Simulation summary

At the r2SCAN molecular dynamics level, the recoil ejection of SiCl from the surface of Si(111) with a monolayer of Cl in on-top sites (one per top-layer Si) (kick along the outward normal to the group SiCl as a whole, which has 3 Si-Si bonds to the surface and whose Si lies 2.06 Å below the highest atom, 1.15 nm² cell at 0 K, one trajectory after a recoil of 8.435 eV) shows an outward normal displacement Δz of SiCl at 140.08 fs of 3.52 Å.